Computed values

According to r2SCAN with spin-orbit coupling, trigonal AsGa2P (space group P3m1) has a r2SCAN VBM valley splitting of 0.000 meV.
At the r2SCAN with spin-orbit coupling level, BaPbAu4S4 (space group C2) shows a r2SCAN VBM valley splitting of 0.000 meV.